Formula; Space group; Functional; Result; experiment
Cu2AlTe2I; I-4m2; r²SCAN; "crystal density 5.41 g/cm^3; formation energy ΔE_cp relative to the most competing phases 42 meV/atom; E_coh 3.21 eV per atom"; -
(NO)(B2F7); P21; r²SCAN+rVV10; "crystal density 2.27 g/cm^3; formation energy ΔE_cp relative to the most competing phases 9 meV/atom; E_coh 4.81 eV per atom"; -
AsTe2; P21/c; r²SCAN+D4; "crystal density 5.76 g/cm^3; formation energy ΔE_cp relative to the most competing phases 26 meV/atom"; -
CrIr2V3O12; Cmm2; r²SCAN+U; "crystal density 7.11 g/cm^3; formation energy ΔE_cp relative to the most competing phases 42 meV/atom; Fermi-level density of states 0.15 per eV per atom"; -
MgBe3Te4; C2; r²SCAN+rVV10; "crystal density 4.67 g/cm^3; formation energy ΔE_cp relative to the most competing phases 37 meV/atom; E_coh 3.49 eV per atom"; -
Al2WO6; P-31m; r²SCAN; "crystal density 6.62 g/cm^3; formation energy ΔE_cp relative to the most competing phases 35 meV/atom; E_coh 6.41 eV per atom"; -
Y2BiTe; P63/mmc; r²SCAN+rVV10; "crystal density 7.02 g/cm^3; formation energy ΔE_cp relative to the most competing phases 10 meV/atom; E_coh 4.79 eV per atom; Fermi-level density of states 0.52 per eV per atom"; -
Bi3As; R-3m; r²SCAN+rVV10; "crystal density 9.17 g/cm^3; formation energy ΔE_cp relative to the most competing phases 46 meV/atom; E_coh 2.65 eV per atom; Fermi-level density of states 0.11 per eV per atom"; -
Ba4CoOs2O12; R-3m; r²SCAN; "crystal density 7.60 g/cm^3; formation energy ΔE_cp relative to the most competing phases -2 meV/atom; E_coh 5.44 eV per atom; Fermi-level density of states 0.33 per eV per atom"; -
AlN; -; r²SCAN; "crystal density 3.27 g/cm^3; formation energy ΔE_cp relative to the most competing phases -1623 meV/atom; E_coh 5.82 eV per atom"; density = 3.26 g/cm³ (point group 6mm), cohesive energy = 1113 kJ/mol (heats of formation)
InSbTe3; R3m; r²SCAN+rVV10; "crystal density 5.81 g/cm^3; formation energy ΔE_cp relative to the most competing phases 42 meV/atom; E_coh 2.82 eV per atom"; -
MgCN2; R-3m; r²SCAN+rVV10; "crystal density 2.48 g/cm^3; formation energy ΔE_cp relative to the most competing phases -324 meV/atom; E_coh 5.57 eV per atom"; -